{"compound": "Al2Ga2Sr", "space_group": "Imm2", "method": "PBE+D3(BJ)", "average DOS within approximately ±0.4 eV of the Fermi level [states/eV per atom]": 0.253}
{"compound": "AlC4Hf2Ti", "space_group": "Pmmm", "system": "neutral hafnium-on-titanium antisite defect, 32-atom simulation cell", "method": "DFT-PBE", "average DOS within approximately ±0.4 eV of the Fermi level [states/eV per atom]": 0.290}
{"compound": "NiPtSi2", "space_group": "Pmc21", "system": "neutral interstitial platinum, 32-atom simulation cell", "method": "DFT-PBEsol", "average DOS within approximately ±0.4 eV of the Fermi level [states/eV per atom]": 0.262}
{"compound": "CaZn3Cu2", "space_group": "Cmmm", "method": "DFT-PBEsol", "average DOS within approximately ±0.4 eV of the Fermi level [states/eV per atom]": 0.396}
{"compound": "Ag2Au3Bi", "space_group": "R32", "method": "DFT (LDA)", "remark": "doubtful: it relaxed to a cell whose proportions differ from the given one's by over 8%", "average DOS within approximately ±0.4 eV of the Fermi level [states/eV per atom]": 0.326, "mixing enthalpy with respect to R32 Au5Bi and R32 Ag5Bi [meV/atom]": -22.04}
{"compound": "HfTi5Cr2N8", "space_group": "I4/mmm", "method": "DFT-PBEsol", "remark": "not the ground state", "average DOS within approximately ±0.4 eV of the Fermi level [states/eV per atom]": 0.434, "DOS spin polarization near EF [%]": 3.12, "largest atomic spin magnetic moment [μB]": 2.151, "mixing enthalpy with respect to P4/mmm Ti3CrN4 and P4/mmm Hf3CrN4 [meV/atom]": 13.07}
{"compound": "CrO6Re", "space_group": "P4/mmm", "method": "PBE+U", "remark": "doubtful", "average DOS within approximately ±0.4 eV of the Fermi level [states/eV per atom]": 0.288}
{"compound": "WIrO4", "space_group": "P-421m", "method": "DFT (LDA)", "average DOS within approximately ±0.4 eV of the Fermi level [states/eV per atom]": 0.462}
{"compound": "CSi7", "space_group": "Amm2", "system": "arsenic replacing carbon, 1 of 4 replaced", "method": "DFT-PBE", "average DOS within approximately ±0.4 eV of the Fermi level [states/eV per atom]": 0.102}
{"compound": "AuCuAl4", "space_group": "I422", "method": "DFT-PBE", "average DOS within approximately ±0.4 eV of the Fermi level [states/eV per atom]": 0.326}
{"compound": "Ti2HfCN2", "space_group": "Imm2", "system": "neutral N vacancy (site 2 of 2), 30-atom cell", "method": "DFT-r2SCAN", "average DOS within approximately ±0.4 eV of the Fermi level [states/eV per atom]": 0.340}
{"compound": "ordered Ge0.7Sn0.2Si0.1", "space_group": "Imm2", "method": "DFT-PBEsol", "average DOS within approximately ±0.4 eV of the Fermi level [states/eV per atom]": 0.058, "mixing enthalpy with respect to Cm Ge7Si3 and Cm Ge7Sn3 [meV/atom]": 15.64}